Calculated properties

formula	space group	system	functional	remark	formation enthalpy [eV/atom]	observed
Ba4SrAu	P21/m, no. 11	-	r²SCAN+D4+SOC	doubtful: it includes the strain energy of another functional's geometry	-0.21	-
TaPt2S2Se4	Cm, no. 8	2D form, number of layers: 1	rVV10	-	-0.39	-
PbZnCd2SSe3	Pm, no. 6	-	PET-OMAD-S (machine-learned potential)	-	-0.50	-
HfTaFe4	F-43m	-	MS-PBEl	doubtful: it includes the strain energy of another functional's geometry	-0.22	-
ordered Cd0.5Hg0.5S0.25Te0.75	R3m, no. 160	-	hybrid DFT (HSE06)	doubtful: it includes the strain energy of another functional's geometry	-0.41	-
Li2CdSiTeSe3	Cm	-	DFT (r2SCAN)	-	-0.87	-
LaAu4	I4/mmm, no. 139	-	hybrid DFT (HSE06)	-	-0.58	-
Lu3Te2SeH3	R32, no. 155	-	r²SCAN+rVV10	doubtful: it includes the strain energy of another functional's geometry	-1.33	-
Ti4CrWGa4	P4/m	-	TPSS	doubtful: it includes the strain energy of another functional's geometry	-0.32	-
Ba2AuCuAs2	P-6m2	-	SG4	doubtful: it includes the strain energy of another functional's geometry	-0.81	-
NbTe4	P4/mcc, no. 124	-	DFT (r2SCAN)	-	-0.36	-
AgInSeSO8	Cm, no. 8	-	hybrid DFT (HSE06)	-	-1.13	-
H2MgHgO2F2	Pm	-	SevenNet-0+D3(BJ) (machine-learned potential)	-	-1.76	-
CsPbSe3	P-1	-	DFT (PBEsol)	-	-0.52	-
CuNi2AlTe4	I-4, no. 82	-	DFT (r2SCAN)	-	-0.21	-
EuGe2-type BaSi2	-	-	DFT (LDA)	doubtful: it includes the strain energy of another functional's geometry	-0.42	BaSi2 (Pnma): formation enthalpy -36.6 kcal/mol (298 K)
ordered Sn0.5Ge0.5In2Te4	P2/m, no. 10	-	rev-vdW-DF2	-	-0.23	-
Zn2Sn2PSb3	C2	-	hybrid DFT (HSE06)	doubtful: it includes the strain energy of another functional's geometry	-0.13	-
CoRh2S4	Fd-3m, no. 227	-	DFT (PBEsol)	-	-0.56	-
Pd8Ag5Au	C2/m, no. 12	-	PET-OMAD-S (machine-learned potential)	-	-0.02	-
TiMoGe	Pnma, no. 62	-	DFT (PBEsol)	-	-0.53	-
VCrFeSi	F-43m	-	SevenNet-0 (machine-learned potential)	-	-0.48	-
FeCo2Ni5	Cmmm	-	PET-OMat-S (machine-learned potential)	-	-0.02	-
Sn4BiAsP	P21/m, no. 11	-	hybrid DFT (HSE06)	doubtful: it includes the strain energy of another functional's geometry	0.08	-